Computed values

Calculations on Sn incorporated on the Hf sublattice (Sn(Hf)) in monoclinic hafnium tritelluride (HfTe₃) (space group P2₁/m) (doped with 8.33% tin) with rVV10 yield a mean density of states in a window of roughly ±0.4 eV centred on EF of 0.410 states/eV per atom. With HSE06 hybrid DFT, we obtain for a neutral Ti-on-Hf antisite in HfTiMo2N2 (space group Pm) (24-atom cell) a mean density of states in a window of roughly ±0.4 eV centred on EF of 0.355 states/eV per atom. Calculations on Ba4Au3 (space group C2/m) with r2SCAN+SOC yield a mean density of states in a window of roughly ±0.4 eV centred on EF of 0.721 states/eV per atom. Calculations on orthorhombic Ni₁₀Se₄SiSn (space group Cmmm) with vdW-DF-cx yield a mean density of states in a window of roughly ±0.4 eV centred on EF of 0.610 states/eV per atom. With MS-PBEl, we obtain for Zn incorporated on the Ni sublattice (Zn(Ni)) in tetragonal CuNiTi₄ (space group P4/mmm) (on 1 of 4 sublattice sites) a mean density of states in a window of roughly ±0.4 eV centred on EF of 0.750 states/eV per atom. Calculations on a neutral In-on-Ba antisite defect (In(Ba)) in tetragonal BaIn₂Sb (space group P4mm) (periodic cell with 32 atoms) with MS-B86bl yield a mean density of states in a window of roughly ±0.4 eV centred on EF of 0.259 states/eV per atom. Calculations on tetragonal Pd₃Sn (space group I4/mmm) with HSE06 hybrid DFT yield a mean density of states in a window of roughly ±0.4 eV centred on EF of 0.282 states/eV per atom. Calculations on Si incorporated on the As sublattice (Si(As)) in tetragonal AsPd₅Sc (space group P4/mmm) (on 1 of 4 sublattice sites) with r2SCAN meta-GGA yield a mean density of states in a window of roughly ±0.4 eV centred on EF of 0.216 states/eV per atom. With r2SCAN meta-GGA, we obtain for S incorporated on the P sublattice (S(P)) (4-fold site) in tetragonal P₃Rh₄Sr (space group P4/mmm) (on 1 of 12 sublattice sites) a mean density of states in a window of roughly ±0.4 eV centred on EF of 0.365 states/eV per atom. With HSE06 hybrid DFT, we obtain for Ga incorporated on the Sn sublattice (Ga(Sn)) (site 2 of 8) in monoclinic Ge₃Si₅Sn₈ (space group Pm) (on 1 of 16 sublattice sites) a mean density of states in a window of roughly ±0.4 eV centred on EF of 0.090 states/eV per atom. With WC, we obtain for a neutral Li interstitial in CaCoTeO6 (space group P312) (27-atom cell) a mean density of states in a window of roughly ±0.4 eV centred on EF of 0.443 states/eV per atom, a DOS spin polarization near EF of -57.46 %, a total spin magnetic moment of the cell of 1.996 μB and a highest spin magnetic moment among all atomic sites of 0.518 μB. With r2SCAN+SOC, we obtain for a neutral Pt vacancy (site 1 of 2) in Y4RuPt3 (space group P4/mmm) (32-atom cell) a mean density of states in a window of roughly ±0.4 eV centred on EF of 0.452 states/eV per atom.